Computed values

According to RPBE//rev-vdW-DF2, the surface reaction Ti(CH2)Cl3_ads → TiCl3_ads + CH2_ads on C54 TiSi2(111), Si termination has an Ea from the adsorbed reactant of 0.17 eV.

At the RPBE//rev-vdW-DF2 level, the decomposition of the HF adsorbate to F and H adatoms on rhodium (211) shows an Ea from the adsorbed reactant of 0.59 eV and a TS energy vs. gas-phase reactant of 0.50 eV.

According to r2SCAN+rVV10//rev-vdW-DF2, the reaction H2* → 2 H* on Ru(0001) precovered with 1.3 dmpd per nm² (1.59 nm² cell, dmpd: 2,4-dimethylpentadienyl) (remark: the same calculation in rev-vdW-DF2 missed its lab check on clean surfaces' barriers) has an Ea from the adsorbed reactant of 0.07 eV, a transition-state energy relative to the separately adsorbed products of 0.72 eV and a TS energy vs. gas-phase reactant of -0.61 eV.

At the optB88-vdW//rev-vdW-DF2 level, Mo(C6H6)2* dissociation into Mo(C6H6)* and C6H6* on Mo(110) with 4.6 preadsorbed NH per nm² (lateral cell area: 1.75 nm²) (remark: the same calculation in rev-vdW-DF2 missed its lab check on clean surfaces' barriers; the saddle is mainly another motion than the bond's breaking) shows an Ea from the adsorbed reactant of 1.07 eV.